NbHf2LuO8 [I-4] was studied in DFT-PBEsol, where its lowest zone-center optical phonon frequency (negative if imaginary) equals 86.68 cm⁻¹, its ε∞ (isotropic average) equals 5.268, its mean long-wavelength refractive index equals 2.295 and its signed birefringence (nε − nω) equals -0.078.

Within PET-OMAD-S (machine-learned potential), CaGe [Cmcm] (cell parameters taken from CaSn) is found to have a lowest zone-center optical phonon frequency (negative if imaginary) of 72.85 cm⁻¹.